We ran DFT (PBEsol) on orthorhombic Lu₄P₃Sb [Cmmm] and found that its E_f is -1.41 eV atom⁻¹.
When orthorhombic LaIrPt [Imma] is calculated with r2SCAN meta-GGA, the E_f is -0.96 eV atom⁻¹.
When AgCd2GaS4 [Pmn21] is calculated with r2SCAN meta-GGA, the E_f is -0.74 eV atom⁻¹.
We ran DFT-LDA on Ni4In5Sn3 [P-43m] and found that its E_f is -0.22 eV atom⁻¹.